First-principles data

Crystal	System	Functional	Remark	Result
SiHN(C(CH3)(NCH(CH3)2))(CH(CH3)2)* → iPr-amd* + SiH* on the Si-terminated NiSi2(111) surface	iPr-amd: N,N'-diisopropylacetamidinate	rev-vdW-DF2	the saddle has no imaginary mode on a rigid slab; the saddle is mainly another motion than the bond's breaking	N-Si distance in the transition state (breaking bond) 3.32 Å; net Bader charge on the adsorbate in the transition state -0.70 e; zero-point correction to the forward barrier -0.07 eV
dissociation step *SiF2N(CH3)2 → *N(CH3)2 + *SiF2 on the (111) facet of NiSi terminated by both Ni and Si	-	rev-vdW-DF2	-	N-Si distance in the transition state (breaking bond) 2.92 Å; magnitude of the transition state's imaginary frequency (rigid slab) 68 cm-1; net Bader charge on the adsorbate in the transition state -0.61 e; zero-point correction to the forward barrier -0.06 eV
surface reaction SiH2N(C(CH3)(NCH3))(CH3)(ads) → Me-amd(ads) + SiH2(ads) on RhSi(011) (MnP structure, Si termination, b < a < c)	Me-amd: N,N'-dimethylacetamidinate	rev-vdW-DF2	-	N-Si distance in the transition state (breaking bond) 2.25 Å; magnitude of the transition state's imaginary frequency (rigid slab) 131 cm-1; net Bader charge on the adsorbate in the transition state -0.22 e; zero-point correction to the forward barrier 0.00 eV